* the reactant complex of the gas-phase ligand exchange TiH3Cl + BH3 → TiH4 + BH2Cl, singlet: ωB97X-D3(BJ) B-Cl distance (bond that the reaction forms) 3.83 Å, B-Cl Mayer bond order (bond that the reaction forms) 0.00